Calculated properties

Crystal; Space group; System; Method; Remark; ΔE_sub [eV]
In2MgS4; I41/amd; Ag substituting for Mg, 1/4 substitution; SevenNet-l3i5 (machine-learned potential); -; 2.65
Al3Ga3N5P; P3m1; Zn substituting for Al (site 2 of 3), 1/9 substitution; PET-OMat-S (machine-learned potential); -; 2.65
2H-MoS2; P63/mmc; Nb substituting for Mo, doped at 1 in 8, biaxially strained by +1.5% in the (0001) plane; PET-OMat-S+D3(BJ) (machine-learned potential); -; -0.54
Mg4N4Zr; P-43m; Na substituting for Mg (site 2 of 2), 1/16 substitution; MACE-MPA-0 (machine-learned potential); -; 1.64
WSTe; P-6m2; Bi substituting for Te, 1 in 8; MACE-MPA-0+D3(BJ) (machine-learned potential); -; 0.66
Ba2Hg3O14Pd7; C2/m; Pt substituting for Pd (site 4 of 4), 1/7 substitution; SevenNet-l3i5 (machine-learned potential); -; -0.30
Hf2S6Zr; P-3m1; As substituting for S (site 1 of 3), 1/24 substitution; PBE; doubtful: it includes the strain energy of another functional's geometry; 2.61
GaIn5P6; Pm; Zn substituting for In (site 1 of 5), 1/10 substitution; PBEsol+D3(BJ); doubtful: it includes the strain energy of another functional's geometry; 0.60